α-cristobalite SiO2(101) with 4.9 Q3 silanols (single Si-OH) per nm², reaction O-Sb(NMe2)2* + H2S → O-Sb(NMe2)(SH)* + HNMe2 (co-reactant's ligand exchange; following O-H* + Sb(NMe2)3 → O-Sb(NMe2)2* + HNMe2; the grafted Sb is bonded to one O of the surface), surface supercell of 1.63 nm² | HSE06-D3(BJ)//r2SCAN+rVV10 (remark: not checked against measurements) | adsorption energy before reaction, E(adsorbed) − E(separated) -0.49 eV | E_rxn (separated products vs. separated reactants) -0.49 eV | product-complex energy relative to the separated reactants (products adsorbed, not yet desorbed) -0.85 eV | energy required to desorb the gaseous product 0.36 eV